Simulation summary

Within r2SCAN+D3(BJ), TiMo3S2Se6 [P3m1] is found to have a volume of 20.1 Å³/atom.
Within LDA, SrTeO4 [P2/c] is found to have a calculated band gap of 1.74 eV.